DFT results

DFT-PBEsol run on Sr2InReO6 (P21/c) finished: ΔE_f = -2.20 eV atom⁻¹
DFT (r2SCAN) run on PtPdTe₄ (platinum palladium telluride) (No. 12) finished: ΔE_f = -0.38 eV atom⁻¹
r2SCAN+SOC run on InCdSbS (No. 160) (remark: doubtful: it includes the strain energy of another functional's geometry) finished: ΔE_f = -0.47 eV atom⁻¹
DFT (LDA) run on Cs-K-In compound Cs₃KIn₆ (No. 119) (remark: doubtful: it includes the strain energy of another functional's geometry) finished: ΔE_f = -0.21 eV atom⁻¹
PET-OMat-S (machine-learned potential) run on Mn4Ru4Rh4Si3Ge (P-43m) finished: ΔE_f = -0.47 eV atom⁻¹
MACE-MPA-0 (machine-learned potential) run on CaRh₂Ge₂ (calcium rhodium germanide) (No. 139) finished: ΔE_f = -0.82 eV atom⁻¹
DFT-PBEsol run on Y2HfTi3Rh6 (I4mm) finished: ΔE_f = -0.78 eV atom⁻¹
DFT-PBEsol run on ZnIn2Se2S2 (Cmm2) finished: ΔE_f = -0.60 eV atom⁻¹
hybrid DFT (HSE06) run on Cd₂Zn₂Fr₄SbAs₃ (No. 44) finished: ΔE_f = -0.39 eV atom⁻¹
DFT-PBEsol run on Ba2AuP (R-3m) finished: ΔE_f = -0.83 eV atom⁻¹
DFT-PBEsol run on PtPdTe2Se2 (Pc) finished: ΔE_f = -0.29 eV atom⁻¹
MACE-MPA-0+D3(BJ) (machine-learned potential) run on CaOBr (C2/m) finished: ΔE_f = -2.32 eV atom⁻¹
hybrid DFT (HSE06) run on PdTeSe (P21/m) (remark: doubtful: it includes the strain energy of another functional's geometry) finished: ΔE_f = -0.34 eV atom⁻¹
MACE-MPA-0 (machine-learned potential) run on HfTi₇N₄ (hafnium titanium nitride) (No. 44) finished: ΔE_f = -1.32 eV atom⁻¹
DFT-PBEsol run on Ta-Re-Mo-Ir compound Ta₄Re₂MoIr (No. 47) finished: ΔE_f = -0.37 eV atom⁻¹
PET-OMat-S (machine-learned potential) run on Ta-Nb-Sn compound Ta₃NbSn₈ (No. 89) finished: ΔE_f = -0.03 eV atom⁻¹